With HSE06 ΔSCF on r2SCAN+rVV10 geometries, we obtain for a surface Si atom (bonded to H and 2 Si, and to Zn of the adsorbate; 0.1 Å above the adsorbate-free surface's top heavy atom) beside reacted ZnMe2 (split into CH3Zn (on Si) and CH3 (on Si)) on Si(100)-(2×1) with two H atoms per dimer, one at each end (areal coverage of 0.85 per square nanometer) (remark: its lab check passed, but had no case like this; other products may be lower) a Si 2p3/2 core-electron binding energy (CEBE) from the adsorbate-free substrate's vacuum level on a scale anchored to one measured line of 103.87 eV and a ΔBE(Si 2p3/2) vs. the substrate peak of -0.04 eV.
Calculations on a Si atom (in a molecule with no bond to the surface; bonded to 3 O and C) of intact adsorbed (3-aminopropyl)triethoxysilane on amorphous SiO$_{2}$ with 4.1 Si-CH$_{3}$ groups/nm² (areal coverage of 0.69 per square nanometer) with r2SCAN ΔSCF on r2SCAN+rVV10 geometries (remark: its lab check passed, but had no case like this; one small patch, and a learned potential made the glass) yield a Si 2p3/2 core-electron binding energy (CEBE) from the adsorbate-free substrate's vacuum level on a scale anchored to one measured line of 106.41 eV, a ΔBE(Si 2p3/2) vs. the substrate peak of -1.68 eV, an initial-state contribution to the Si 2p3/2 core-level shift relative to the substrate peak of -1.51 eV and a final-state (screening) contribution to the Si 2p3/2 binding energy shift from the substrate line of -0.17 eV.